ordered In₀.₅Ga₀.₅Y₂Sb₃ (Cm) | HSE06 | near-Fermi-level density of states (DOS, window half-width ≈ 0.4 eV) 0.131 states/eV per atom
LuScTi₄Co₆ (I4/mmm), at 2.5 GPa | rVV10 | near-Fermi-level density of states (DOS, window half-width ≈ 0.4 eV) 0.870 states/eV per atom | spin polarization around the Fermi energy 14.98 % | max. atomic spin moment ms 0.829 μB
Pt₃RhCu₂Al₆ (I4mm), (001) biaxial strain, ε = +2% | optB88-vdW | near-Fermi-level density of states (DOS, window half-width ≈ 0.4 eV) 0.367 states/eV per atom | mean in-plane normal stress in the tension-positive convention 3.180 GPa
Mg2CdPd3Zn2 (Immm) | mBEEF | near-Fermi-level density of states (DOS, window half-width ≈ 0.4 eV) 0.245 states/eV per atom
WNbS₂Se₂ (Amm2) | r²SCAN+D3(BJ) | near-Fermi-level density of states (DOS, window half-width ≈ 0.4 eV) 0.444 states/eV per atom | highest phonon frequency at q = 0 for the cell used in the calculation 402.5 cm⁻¹
Ti₂GeAsTe₂ (P-4m2) | HSE06+D3(BJ) | near-Fermi-level density of states (DOS, window half-width ≈ 0.4 eV) 0.307 states/eV per atom
W8SiGe3 (P422) | r²SCAN+SOC | near-Fermi-level density of states (DOS, window half-width ≈ 0.4 eV) 0.622 states/eV per atom
delta-titanium nitride | LDA (VWN) | near-Fermi-level density of states (DOS, window half-width ≈ 0.4 eV) 0.425 states/eV per atom
Ti₂VBi (P4/mmm) | HSEsol+SOC | near-Fermi-level density of states (DOS, window half-width ≈ 0.4 eV) 0.625 states/eV per atom
Mn₂FeNi (Pmm2) | r2SCAN | near-Fermi-level density of states (DOS, window half-width ≈ 0.4 eV) 1.192 states/eV per atom | highest phonon frequency at q = 0 for the cell used in the calculation 343.5 cm⁻¹ | ΔE_mix vs. Pmmn MnFe and Pmmn MnNi 8.105 meV/atom
Ta₂Mn₂IrRh₃ (Fmmm) | PBEsol | near-Fermi-level density of states (DOS, window half-width ≈ 0.4 eV) 0.804 states/eV per atom | spin polarization around the Fermi energy -23.22 % | polycrystalline shear modulus in the Voigt-Reuss-Hill approximation 132.0 GPa | Hill-averaged Young's modulus 337.2 GPa | highest phonon frequency at q = 0 for the cell used in the calculation 251.2 cm⁻¹ | max. atomic spin moment ms 2.291 μB
Ti₂MoC₂Si (P6₃mc) | PBEsol | near-Fermi-level density of states (DOS, window half-width ≈ 0.4 eV) 0.384 states/eV per atom | polycrystalline shear modulus in the Voigt-Reuss-Hill approximation 143.3 GPa | Hill-averaged Young's modulus 354.5 GPa | c11 381.8 GPa | c12 112.0 GPa | c13 166.3 GPa
La₃Y₃InGa₂Ge₃ (C2), (001) biaxial strain, ε = -1.5% | r2SCAN | near-Fermi-level density of states (DOS, window half-width ≈ 0.4 eV) 0.657 states/eV per atom | strain energy 5.529 meV/atom | mean in-plane normal stress in the tension-positive convention -2.343 GPa
Mo₂WRuCN (C2) | LDA | near-Fermi-level density of states (DOS, window half-width ≈ 0.4 eV) 0.661 states/eV per atom
Zr₈FeNi₃ (P422) | WC | near-Fermi-level density of states (DOS, window half-width ≈ 0.4 eV) 1.218 states/eV per atom
GaBiS (C2/m) | LDA | near-Fermi-level density of states (DOS, window half-width ≈ 0.4 eV) 0.064 states/eV per atom
Nb₅Co (P2/m) | optB88-vdW | near-Fermi-level density of states (DOS, window half-width ≈ 0.4 eV) 1.036 states/eV per atom
ordered In₀.₅Al₀.₂₅Ga₀.₂₅Se (I-42m) | HSE06 | near-Fermi-level density of states (DOS, window half-width ≈ 0.4 eV) 0.100 states/eV per atom | polycrystalline shear modulus in the Voigt-Reuss-Hill approximation 22.51 GPa | Hill-averaged Young's modulus 54.23 GPa | highest phonon frequency at q = 0 for the cell used in the calculation 397.6 cm⁻¹ | ΔE_mix vs. I4/mcm InGaSe₂ and I4/mcm InAlSe₂ 0.618 meV/atom | VRH Poisson's ratio 0.204
TaMoRu2Au2 (Amm2) | r2SCAN | near-Fermi-level density of states (DOS, window half-width ≈ 0.4 eV) 0.615 states/eV per atom | highest phonon frequency at q = 0 for the cell used in the calculation 231.4 cm⁻¹
Ca₆PdSb₂Au₃ (Immm) | PBEsol | near-Fermi-level density of states (DOS, window half-width ≈ 0.4 eV) 0.325 states/eV per atom | polycrystalline shear modulus in the Voigt-Reuss-Hill approximation 25.62 GPa | Hill-averaged Young's modulus 65.43 GPa | highest phonon frequency at q = 0 for the cell used in the calculation 214.3 cm⁻¹ | ΔE_mix vs. Fm-3m Ca₂PdAu and Fm-3m Ca₂SbAu 10.48 meV/atom | VRH Poisson's ratio 0.277
TaNb₄W (C2/m) | r2SCAN | near-Fermi-level density of states (DOS, window half-width ≈ 0.4 eV) 1.155 states/eV per atom | highest phonon frequency at q = 0 for the cell used in the calculation 214.8 cm⁻¹ | ΔE_mix vs. C2/m Ta₅W and C2/m Nb₅W 7.971 meV/atom
nickel disilicide (Pnnm) | MS-PBEl | near-Fermi-level density of states (DOS, window half-width ≈ 0.4 eV) 0.302 states/eV per atom
Ag₄CuAu₃P₄ (I-42m) | PBEsol | near-Fermi-level density of states (DOS, window half-width ≈ 0.4 eV) 0.372 states/eV per atom
Hf3TiSe5Te3 (P3m1), at 2 GPa | LDA | near-Fermi-level density of states (DOS, window half-width ≈ 0.4 eV) 0.322 states/eV per atom
HfRh₃ (R-3m) | r2SCAN | near-Fermi-level density of states (DOS, window half-width ≈ 0.4 eV) 0.842 states/eV per atom | highest phonon frequency at q = 0 for the cell used in the calculation 231.7 cm⁻¹
Ga₂InNSbAs (Cm) | HSEsol+SOC | near-Fermi-level density of states (DOS, window half-width ≈ 0.4 eV) 0.028 states/eV per atom | ΔE_mix vs. Imm2 Ga₂InNSb₂ and Imm2 Ga₂InNAs₂ 16.73 meV/atom
rock-salt indium nitride (Fm-3m) | TPSS | near-Fermi-level density of states (DOS, window half-width ≈ 0.4 eV) 0.201 states/eV per atom
ZrTa₂Rh₉ (P-3m1) | optB86b-vdW | near-Fermi-level density of states (DOS, window half-width ≈ 0.4 eV) 0.702 states/eV per atom
Pt2Pd2Mg (Immm) | LAK | near-Fermi-level density of states (DOS, window half-width ≈ 0.4 eV) 0.850 states/eV per atom
ordered HfSi₀.₂₅Ge₀.₇₅ (Pm) | AM05 | near-Fermi-level density of states (DOS, window half-width ≈ 0.4 eV) 0.269 states/eV per atom | ΔE_mix vs. Pnma HfSi and Pnma HfGe 5.963 meV/atom
ordered NbMoS₀.₅Se₃.₅ (P3m1) | r2SCAN | near-Fermi-level density of states (DOS, window half-width ≈ 0.4 eV) 0.381 states/eV per atom
Nb₃MoS₈ (R3m) | GFN1-xTB (tight binding) (remark: doubtful: it relaxed to a cell whose proportions differ from the given one's by over 8%) | near-Fermi-level density of states (DOS, window half-width ≈ 0.4 eV) 0.797 states/eV per atom